First-principles data

According to HSE06, ScIrSn intermetallic in F$\bar{4}$3m (remark: without LO-TO splitting) has a highest zone-center phonon frequency of 224 cm⁻¹.
According to MACE-MPA-0 (machine-learned potential), the hafnium niobium nitride HfNb$_2$N in P4/nmm (remark: without LO-TO splitting) has a highest zone-center phonon frequency of 541 cm⁻¹.
According to rigid-ion Morse (force field), ordered Mg$_{0.4}$Zn$_{0.6}$O in R3m (remark: without LO-TO splitting) has a highest zone-center phonon frequency of 710 cm⁻¹.
According to PET-OMat-S (machine-learned potential), WRu2Zn in Fm-3m (at 2.5 GPa) (remark: without LO-TO splitting) has a highest zone-center phonon frequency of 240 cm⁻¹.
According to optB88-vdW, the lithium magnesium aluminum selenide LiMg$_2$AlSe$_4$ in I$\bar{4}$ (remark: without LO-TO splitting) has a highest zone-center phonon frequency of 384 cm⁻¹.
At the MACE-MPA-0 (machine-learned potential) level, BaCd2O3 in P-3m1 (remark: without LO-TO splitting) shows a highest zone-center phonon frequency of 394 cm⁻¹.
At the PBEsol level, Li2PbGeS3Se in Cm (remark: without LO-TO splitting) shows a highest zone-center phonon frequency of 383 cm⁻¹.
At the PBEsol level, the scandium indium aluminum nitride ScIn$_2$AlN$_4$ in Amm2 (at 8 GPa) (remark: without LO-TO splitting) shows a highest zone-center phonon frequency of 683 cm⁻¹.